## iridium (Ir) (Fm3̄m, no. 225), tensile axis ∥ [110], all other σij = 0
RPBE results
remark: not checked against measurements; in r2SCAN an instability sets in before the peak
nominal tensile strain at the stress maximum: 10 %

## the gas-phase reaction Hf(NMe2)(OiPr)3 → Hf(OiPr)3 + NMe2
r2SCAN-D4//PBE0-D3(BJ) results
remark: not checked against measurements
enthalpy of bond dissociation at 298 K: 352.2 kJ/mol

## amorphous In2O3, O atom (bonded to 4 In; 2.85 Å from the defect) at interstitial H (charge -1; as a hydroxyl; nearest metals In at 2.6 Å, In at 2.7 Å, In at 2.8 Å, In at 2.9 Å and In at 3.0 Å)
r2SCAN results
remark: such values missed their lab check; a learned potential made the glass; metals trap two of the electrons, and in HSE06 such forms are almost never as stable as charge +1; includes a lasting rearrangement of the glass
nuclear quadrupole coupling constant C_Q of ¹⁷O: 1.53 MHz
η (EFG): 0.36

## HfSiO₄ glass, reaction Hf-O + H2O → Hf-OH + H-O of one molecule with one Hf-O bond, for one 2.24 Å Hf–O linkage taken as typical, its attacked Hf having 6 bonds to O and its outgoing O having 1 to Si and 2 to Hf, at 104° and 127° to the linkage
transition-state theory on r2SCAN+rVV10 results
remark: not checked against measurements; a learned potential made the glass; other bonds change too; the search is unsure in glasses with a metal; the attacked bond doesn't fully break; no tunnelling or back reaction
log10 of the reaction rate per bond in s⁻¹ at 400 °C, in equilibrium with the gas at 1 bar: 2.6
log10 of the reaction rate per bond in s⁻¹ at 900 °C, in equilibrium with the gas at 1 bar: 3.6

## initially clean Ge(100)-p(2×2) with buckled dimers after adsorption of 12.5 F atoms per nm², removal of one surface atom as GeF4(g), 1.28 nm² surface cell
r2SCAN+rVV10 results
remark: not checked against measurements; a rebuilt layer, which a real surface needn't reach; an upper bound
energy required for removal at the least strongly held site found, any ligands being taken from the surface: 2.22 eV

## H interstitial near the interfaces of HfO₂ on SiO₂ on Si(110), 2.3 Å into the amorphous HfO2 from interface 3, the second interface of SiO2 with HfO2, bonded to 1 O at charge +1, bonded to 3 Hf at charge -1
HISS results
remark: one site in one model; one charge is only metastable; its depth differs with its charge; the same calculation in HSE06 missed its lab check
+1/0 trap level above the silicon valence band edge: 3.32 eV
+1/-1 trap level above the silicon valence band edge: 1.51 eV

## dual cation-doped m-HfO₂ (P21/c) with Al on 12.5% and Ce on 6.25% of cation sites and charge-compensating vacancies on 3.12% of O sites, 0 GPa, Hf₂₆Al₄Ce₂O₆₂ quasirandom supercell, single configuration
r2SCAN+rVV10 results
remark: not checked against measurements
min(apc, bpc, cpc): 5.083 angstrom
intermediate edge length of the pseudocubic cell: 5.125 angstrom
largest pseudocubic lattice parameter: 5.279 angstrom

## O interstitial in amorphous In-Ga-Zn-O (In:Ga:Zn = 1:3:6), at a site where it rests at charge 0 as a peroxide ion, with O bonded to Ga at 1.95 Å, Zn at 2.00 Å, Zn at 2.23 Å, and O bonded to In at 2.31 Å, In at 2.36 Å, Fermi level at the conduction band minimum, against ½O2
DD-PBE0 results
remark: a learned potential made the glass; not checked against measurements, and a related check on crystals missed; one site in one model
defect formation energy, q = 0: 1.19 eV

## Al₃YN₄ (Cm, no. 8), point defect Ru_Al, ordered-alloy cell, site 2a, N coordination number 4, mean interatomic distance to these N atoms 1.95 Å
DD-RSH-CAM results
emission bandwidth at room temperature for hole capture by a center of charge 0: 0.61 eV

## gas-phase dissociative ionization e⁻ + AlMe(NH2) → AlMe⁺ + NH2 + 2 e⁻
CCSD(T)//ωB97X-D3(BJ) results
remark: not checked against measurements
thermodynamic energy threshold E_thr at 0 K: 10.80 eV

## molybdenum phosphide (MoP) (P6̄m2, no. 187), free-standing 1.43 nm thick (0001) film, 9 atomic layers, Mo-terminated on both sides, T = 300 K, transport along [112̄0], projected onto atomic spheres
r2SCAN results
fraction of the ballistic conductance carried by layer 1 from the top (Mo): 19.5 %
fraction of the ballistic conductance carried by layer 2 from the top (P): 0.8 %
fraction of the ballistic conductance carried by layer 3 from the top (Mo): 20.0 %
fraction of the ballistic conductance carried by layer 4 from the top (P): 1.1 %
fraction of the ballistic conductance carried by layer 5 from the top (Mo): 17.1 %

## amorphous SiBCN (hydrogen content 8 at.%, cell composition Si₂₈B₂₄N₅₄C₈H₁₀), one CH4 molecule
transition-state theory on r2SCAN+rVV10 results
remark: not checked against measurements; the glass is a bond-switching model; may hold only below about 10^5 Pa; for the intact gas, which may also react with the glass; uncertain by an order of magnitude or more; a real film may be far more permeable
base-10 logarithm of the dilute-gas permeability P in mol/(m s Pa) at 25 °C, median across 5 cells: -50.8